Simulation summary

Ca₂BaBr₆ (P-31m) by r²SCAN -> shear modulus of elasticity 8 GPa, Young's modulus of elasticity 21 GPa
B1 magnesium sulfide by r²SCAN+rVV10 -> shear modulus of elasticity 59 GPa, Young's modulus of elasticity 143 GPa